At the EAM (force field) level, TaWMo(010) surface (Amm2) (6.8 Å thick film) shows a surface energy of 2.25 J/m2.
At the PBE+D3(BJ) level, the point defect Cu$_{\mathrm{i}}$[0] in Se (P3$_1$21) (27-atom simulation cell) shows a largest shift of a host atom of 0.445 Å.
At the PBE level, the point defect B$_{\mathrm{Si}}$ in WSiC$_2$ (R3m) (1 out of 7) (remark: doubtful: it includes the strain energy of another functional's geometry) shows a substitution energy of 1.23 eV.
According to SevenNet-0 (machine-learned potential), B substituting for Al (site 3 of 3) in CoAg2Al3 (P3m1) (1 in 12) has a substitution energy of 1.17 eV.
According to PBEsol, LuNiP (F-43m) has a lattice constant a of 5.792 Å, a density of 9.047 g/cm³, a mean distance to the nearest neighbour of 2.508 Å and a shortest distance between two atoms of 2.508 Å.
At the PBEsol+D3(BJ) level, InGaAl4As6 (C222) shows an energy of formation of -0.30 eV/atom.
According to HSE06, sidorenkite (Na$_3$MnCPO$_7$) has a net moment of 0.38 μB/atom.
According to r2SCAN, a neutral Te vacancy (6-fold site) in a sheet of GeIn2Te4 (28-atom cell) (remark: doubtful) has a work function of 4.92 eV.
At the LDA level, a freestanding sheet of TiSnSe$_2$Te$_2$ (Pm) (thickness 1 layer) shows a density of states within about 0.2 eV of the Fermi level of 0.285 states/eV per atom.
According to PBE, LaSi2NbO8 (I-4m2) (remark: doubtful) has a mean electron mass of 5.96 m_e.
At the r2SCAN+D3(BJ) level, ordered In$_{0.5}$Al$_{0.5}$As$_{0.5}$Sb$_{0.5}$ (R3m) shows a density of states within about 0.4 eV of the Fermi level of 0.032 states/eV per atom.
According to HSE06+D3(BJ), α-KBH$_4$(110) surface (F$\bar{4}$3m) (7.1 Å thick film) has a calculated band gap of 6.17 eV.
According to HSEsol, SnSi5 (P3m1) has a calculated widest gap near the Fermi level of 0.530 eV and a calculated gap between filled and empty levels of 0.530 eV.
At the PBEsol level, PtCrSb$_2$(10$\bar{1}$0) surface (P$\bar{3}$m1) (10.7 Å thick film) shows a calculated band gap of 0.00 eV.
At the LDA level, IrMn (P4/mmm) shows a density of states within about 0.2 eV of the Fermi level of 1.104 states/eV per atom, a mean Fermi velocity of 4.553 10⁵ m/s, a spin polarisation near the Fermi level of 0.62 % and a largest spin moment on one atom of 0.802 μB.
According to PBE, SnGeSe2 (Pmc21) has a calculated smallest direct gap of 0.900 eV.
At the BLYP level, the point defect Zn$_{\mathrm{La}}$ in Ba$_2$LaSbO$_6$ (R$\bar{3}$) (1 out of 4) shows a calculated widest gap near the Fermi level of 3.118 eV and a calculated gap between filled and empty levels of 0.000 eV.
At the LDA level, the point defect Se$_{\mathrm{I}}$ in MoPI (P6$_3$mc) (doped with 12.5% selenium) shows a density of states within about 0.4 eV of the Fermi level of 0.229 states/eV per atom.
At the LDA level, Hf$_2$TiSe$_6$ (C2/m) (remark: doubtful: it includes the strain energy of another functional's geometry) shows an energy of formation of -1.24 eV/atom.
At the PBE level, ordered Mg$_{0.25}$Cd$_{0.25}$Zn$_{0.5}$O(010) surface (Amm2) (12.0 Å thick film) shows a work function of 5.42 eV.
At the PBEsol level, ordered Al$_{0.75}$In$_{0.25}$N (Pm$\bar{3}$m) shows a density of 5.444 g/cm³, a mean distance to the nearest neighbour of 2.125 Å, a lattice constant a of 4.251 Å, a mean distance from Al to its 6 nearest neighbours of 2.125 Å and a mean distance from In to its 6 nearest neighbours of 2.125 Å.
At the SevenNet-l3i5 (machine-learned potential) level, NbSiC$_2$ (P3m1) (remark: without LO-TO splitting) shows a top optical phonon of 707 cm-1.
At the PBE level, IrCoNiSi$_6$ (Imm2) shows a density of states within about 0.4 eV of the Fermi level of 0.254 states/eV per atom.
At the PBE level, the (110) surface of C (Fd-3m) (10.1 Å film, hydrogen-capped) shows an ionization energy of 3.08 eV.